Simulation summary

[PBEsol] CaPdSeO6 in P312, (11-20) surface, 7.5 Å film: IP = 6.28 eV
[HSEsol] Bi3 In1 S6 in P21/m, (010) slab, 4.0 Å slab: IP = 6.11 eV
[PBEsol] Al1 O6 Sr2 Ti1 in Fm-3m, lanthanum incorporated on the strontium sublattice (LaSr), 1 out of 8: electronic density of states near the Fermi level (within about 0.4 eV) = 0.408 states/eV per atom
[r2SCAN+SOC] Sr2Cu4GeAs3 in P-4m2, neutral As vacancy (5-fold site), 30-atom cell: electronic density of states near the Fermi level (within about 0.4 eV) = 0.339 states/eV per atom
[r2SCAN+D3(BJ)-ATM] Hf1 Ru1 Si1 in Pnma, (100) slab, 15.9 Å slab: electronic density of states near the Fermi level (within about 0.2 eV) = 0.517 states/eV per atom
[PET-OMat-S+D3(BJ) (machine-learned potential)] In1 Se3 in P1, isolated sheet, 1 ML: formation energy = -0.16 eV atom⁻¹
[HSE06] Cl4 K1 Tl1 in I41/a, (001) slab, 15.1 Å slab: calculated bandgap energy = 3.98 eV
[PBEsol] Co3 Cu2 Ni5 in P3m1, aluminum incorporated on the nickel sublattice (AlNi) (site 5 of 5), doped with 6.67% aluminum: electronic density of states near the Fermi level (within about 0.4 eV) = 1.065 states/eV per atom, near-E_F spin polarization = -60.76 %, total magnetization of the cell = 22.4 μ_B, largest single-site spin moment (m_max) = 1.717 μ_B